Computed values

Calculations on the CrCu8(001) surface (space group I4/mmm) (t_film = 3.6 Å) with HSEsol yield an average DOS within approximately ±0.2 eV of the Fermi level of 0.298 states/eV per atom and a maximum local spin moment of 4.073 Bohr magnetons. Calculations on Mg3Zn8Al (space group Cm) with OFR2 yield an average DOS within approximately ±0.4 eV of the Fermi level of 0.284 states/eV per atom. Calculations on Zr substituting for La in MgLa2GeO6 (space group R-3) (1 in 6) with PBEsol (remark: doubtful: the cell isn't fully relaxed) yield a total spin moment per cell of 0.938 Bohr magnetons and a maximum local spin moment of 0.264 Bohr magnetons. With PBEsol, we obtain for the BeZnGe2As4(100) surface (space group I-42m) (t_film = 13.8 Å) an E_vac − E_F of 4.53 eV. Calculations on the SrCa2Mg2Ga2(11-20) surface (space group R-3m) (t_film = 4.8 Å) with PBEsol yield an E_vac − E_F of 3.02 eV. With MACE-MPA-0 (machine-learned potential), we obtain for LaScAs2Te2 (space group Pmn21) a bulk modulus B_0 of 57 GPa. Calculations on chalcopyrite MgGeAs2 with HSE06 yield a calculated largest energy gap near the Fermi level of 1.509 eV and a calculated E_gap (HOMO-LUMO) of 1.509 eV. With r2SCAN, we obtain for a neutral vacant Cu site (Vac_Cu) in CuGaSiO4 (space group I212121) (28-atom supercell) an average nearest-neighbor outward relaxation at the defect site of 0.053 Å and a maximum host-atom displacement of 0.257 Å. Calculations on LiCdInTe3 (space group P1) with MACE-MPA-0 (machine-learned potential) yield a VRH shear modulus G of 11.45 GPa, a Hill-averaged Young's modulus of 30.14 GPa, a ν_VRH of 0.316, a polycrystalline P-wave velocity of 2.933 km s⁻¹, a transverse wave speed c_T in a polycrystalline solid of 1.521 km s⁻¹ and a Debye temperature Θ_D from the average sound velocity of 155.7 K. With vdW-DF3-opt1, we obtain for the ordered Hf0.4Zr0.4Ti0.2N(110) surface (space group I4mm) (t_film = 9.0 Å) (remark: doubtful: it includes the strain energy of another functional's geometry) a surface formation energy of 1.76 J m⁻². Calculations on CaSn2Bi2 (space group R-3m) with PBEsol yield a calculated VBM–CBM gap of 0.00 eV. With r²SCAN+D3(BJ), we obtain for a freestanding sheet of Sc2Se3 (space group R-3m) (1-layer-thick film) a formation energy from the elements of -1.88 eV per atom.